Computed values

crystal, space group, system, method, remark, result
Ca6ZnMnZr8O24, R3, "(0001) surface, on: cation", DFT (r2SCAN), -, energy change upon H2O adsorption on a metal or metalloid ion -0.77 eV; energy change upon NH3 adsorption on a metal or metalloid ion -0.93 eV; relative energy of adsorption ΔE_ad(H2O) − ΔE_ad(NH3) at a surface metal or metalloid ion 0.16 eV
orthorhombic Ag2SO4, -, "(001) surface, on: cation", DFT (r2SCAN), -, energy change upon H2O adsorption on a metal or metalloid ion -0.88 eV; energy change upon NH3 adsorption on a metal or metalloid ion -1.14 eV; relative energy of adsorption ΔE_ad(H2O) − ΔE_ad(NH3) at a surface metal or metalloid ion 0.26 eV
Ba2CeOsO6, Fm-3m, "(010) surface, on: cation", DFT (r2SCAN), with the H2O split, energy change upon H2O adsorption on a metal or metalloid ion -2.84 eV
Ba5Cu2Cr2O7Te2, I4/mmm, "(112) surface, on: cation", DFT (r2SCAN), with the H2O split, energy change upon H2O adsorption on a metal or metalloid ion -2.52 eV; relative energy of adsorption ΔE_ad(CO) − ΔE_ad(H2O) at a surface metal or metalloid ion 1.35 eV
θ-Al2O3, -, "(100) surface, on: cation", DFT (r2SCAN), -, energy change upon H2O adsorption on a metal or metalloid ion -0.69 eV; energy change upon NH3 adsorption on a metal or metalloid ion -0.84 eV; relative energy of adsorption ΔE_ad(H2O) − ΔE_ad(NH3) at a surface metal or metalloid ion 0.14 eV
Y2MgPtW2O12, P21, "(103) surface, on: cation", DFT (r2SCAN), -, energy change upon H2O adsorption on a metal or metalloid ion -2.17 eV; energy change upon NH3 adsorption on a metal or metalloid ion -2.73 eV; relative energy of adsorption ΔE_ad(H2O) − ΔE_ad(NH3) at a surface metal or metalloid ion 0.56 eV
Y2GaIrW2O12, Pc, "(010) surface, on: cation", DFT (r2SCAN), with the H2O split, energy change upon H2O adsorption on a metal or metalloid ion -1.79 eV; relative energy of adsorption ΔE_ad(H2O) − ΔE_ad(NH3) at a surface metal or metalloid ion 0.02 eV
NiTi8O18, C2/m, "(001) surface, on: cation", DFT (r2SCAN), -, energy change upon H2O adsorption on a metal or metalloid ion -1.09 eV; energy change upon NH3 adsorption on a metal or metalloid ion -1.74 eV; relative energy of adsorption ΔE_ad(H2O) − ΔE_ad(NH3) at a surface metal or metalloid ion 0.66 eV
Al8SnO14, C2/m, "(100) surface, on: cation", DFT (r2SCAN), -, energy change upon H2O adsorption on a metal or metalloid ion -0.81 eV; energy change upon NH3 adsorption on a metal or metalloid ion -1.04 eV; relative energy of adsorption ΔE_ad(H2O) − ΔE_ad(NH3) at a surface metal or metalloid ion 0.23 eV
AuTaWO6, C2221, "(010) surface, on: cation", DFT (r2SCAN), -, energy change upon H2O adsorption on a metal or metalloid ion -0.92 eV; energy change upon NH3 adsorption on a metal or metalloid ion -1.59 eV; relative energy of adsorption ΔE_ad(H2O) − ΔE_ad(NH3) at a surface metal or metalloid ion 0.68 eV